DFT results

When a surface Ge atom (bonded to 3 Ge, and to Mo of the adsorbate; 0.5 Å below the adsorbate-free surface's top heavy atom) beside the adsorbed product of the step MoO2Cl2 → MoO2Cl* + Cl* on bare Ge(100) in the p(2×2) buckled-dimer reconstruction (coverage = 0.78/nm2) is calculated with r2SCAN+rVV10 (remark: the product may have lower forms), the smallest bond length d(Ge–Ge) is 2.45 angstrom, the maximum bond distance r_max(Ge–Ge) is 2.54 angstrom and the Ge–Mo(ads) bond length is 2.54 angstrom.